monoclinic B$_2$NAs (C2/m), lattice parameters set to B$_2$NP values | r²SCAN+rVV10 (remark: doubtful: the cells may differ in a second way, such as a distortion that only some of them made, so their differences needn't come from the stated change) | D(E) averaged from about 0.2 eV below to about 0.2 eV above E$_F$: 0.263 states/eV per atom
rhombohedral CuInAsCl (R3m), lattice parameters set to CuGaAsCl values | PBE+D3(BJ) (remark: doubtful) | D(E) averaged from about 0.2 eV below to about 0.2 eV above E$_F$: 0.424 states/eV per atom
hexagonal W$_2$VN$_3$ (P$\bar{6}$) | GGA-PBEsol | D(E) averaged from about 0.2 eV below to about 0.2 eV above E$_F$: 0.815 states/eV per atom
tetragonal Ti$_2$CuZnSi$_4$ (P$\bar{4}$m2), under biaxial strain of +1.2% in the (110) plane | GGA-PBEsol | D(E) averaged from about 0.2 eV below to about 0.2 eV above E$_F$: 0.201 states/eV per atom | strain-induced change in total energy: 3.680 meV per atom | half-trace of the in-plane stress tensor (compression negative): 3.645 GPa
tetragonal Ba$_2$FeNbO$_6$ (P4/mmm), (001) plane strained biaxially by +1.5%, remaining dimensions unchanged | GGA-PBE | D(E) averaged from about 0.2 eV below to about 0.2 eV above E$_F$: 0.233 states/eV per atom | spin polarisation in the vicinity of the Fermi level: -43.81 % | highest spin moment of any atom: 3.588 μB
MoTe$_2$, sheet, in-plane uniaxial ε = +2%, ⊥ shortest lattice translation, other dimensions kept constant | LDA (remark: doubtful) | D(E) averaged from about 0.2 eV below to about 0.2 eV above E$_F$: 0.240 states/eV per atom
rhombohedral CdAc$_4$HgGe$_2$ (R$\bar{3}$m) | GGA-PBEsol | D(E) averaged from about 0.2 eV below to about 0.2 eV above E$_F$: 0.966 states/eV per atom
V$_2$GaN MAX phase, -2% [0001] uniaxial strain | r²SCAN+rVV10 | D(E) averaged from about 0.2 eV below to about 0.2 eV above E$_F$: 0.691 states/eV per atom